HSE06 gives NiPd2Te4 (space group C2/m) a theoretical SOC-corrected band gap of 0.00 eV.
r2SCAN gives monoclinic MgAuGa₃ (space group P2₁/m) an E_f of -0.21 eV atom⁻¹.
r2SCAN predicts that orthorhombic Ag₂BiAlS₄ (space group Pmn2₁) has a volume of 23.9 Å³ per atom.
r2SCAN shifted to the HSE06 gap gives LiLaZn2H8 (space group P-3) an absorption threshold for vertical transitions at α = 1 μm⁻¹ of 3.55 eV, a theoretical energy difference ΔE (absorption onset minus band gap) of 0.11 eV, an absorption threshold for vertical transitions at α = 10 μm⁻¹ of 3.70 eV, a 589 nm absorption coefficient due to k-conserving transitions of 0.00 per μm and a photovoltaic efficiency limit of a 0.5 μm film from direct optical transitions of 1.0 %.
r2SCAN predicts that tetragonal Mg₄Sb₂N (space group I4/mmm) has a principal EFG component Vzz at the Sb site of -2.81 ×10²¹ V/m², a η of the EFG at Sb of 0.00, an unsigned quadrupole coupling constant (QCC) of Sb of 36.8 MHz, a highest ν_NQR(Sb) of 11.1 MHz and a principal EFG component Vzz at the N site of 0.02 ×10²¹ V/m².
r2SCAN gives CrRu3P2 (space group Pmc21) a N(EF) of 0.57 per eV per atom.
r2SCAN predicts that monoclinic Zr₄Zn₂In₅ (space group P2/m) has a N(EF) of 0.28 per eV per atom.
r2SCAN+rVV10 predicts that orthorhombic Ce₂SeS₂ (space group Immm) has an electron effective mass along a of 0.86 m₀, an electron effective mass me* along the c direction of 1.1 m₀ and an electron effective mass along b of 3.7 m₀.